[B3LYP-D4/C-PCM with 12 explicit outer waters] GeF4²⁻ ion in water solution, singlet, see-saw structure: mean bond length from Ge to F = 2.075 Å, number of hydrogen bonds donated to the outer waters = 0.00, number of hydrogen bonds accepted from the outer waters = 7
[B3LYP-D4/C-PCM with 12 explicit outer waters] GeF(OH)5²⁻ ion in water solution, geometry: octahedral, multiplicity: 1: mean bond length from Ge to F = 1.903 Å, mean bond length from Ge to hydroxide = 1.905 Å, number of hydrogen bonds donated to the outer waters = 4, number of hydrogen bonds accepted from the outer waters = 9
[B3LYP-D4/C-PCM with 12 explicit outer waters] aqueous [GeF3(OH)2]⁻ ion, trigonal bipyramidal, S = 0: mean bond length from Ge to F = 1.836 Å, mean bond length from Ge to hydroxide = 1.777 Å, number of hydrogen bonds donated to the outer waters = 2, number of hydrogen bonds accepted from the outer waters = 5